crystal & symmetry & functional & bulk elastic modulus [GPa] \\
\hline
CaYPd2Sn2 & P-3m1 & DFT (PBEsol) & 63 \\